Crystal  Space group  Functional  Density of states N(E) averaged over approximately E_F ± 0.2 eV [states/eV per atom]
MgScHf2N  P4/mmm  r2SCAN+SOC  0.469